First-principles data

| Crystal | Space group | Case | Functional | Result |
|---|---|---|---|---|
| NbRu<sub>2</sub>Al | Fm-3m, no. 225 | - | SCAN | N(E) within ~0.4 eV of E<sub>F</sub> 0.059 states/eV per atom |
| germanium(IV) nitride | I-43d, no. 220 | neutral interstitial Ge (Ge<sub>i</sub>), N-rich environment, 28 atoms per supercell | GGA-PBEsol | ΔE<sub>f</sub> 7.56 eV |
| CdSnAs2 | R-3m | (11-20) surface, 4.0 Å film | r²SCAN | valence band maximum below the vacuum level 5.40 eV |
| ZrSnSe<sub>4</sub> | P2/m, no. 10 | two-dimensional crystal, 2 layers thick | DFT-LDA | N(E) within ~0.2 eV of E<sub>F</sub> 0.254 states/eV per atom |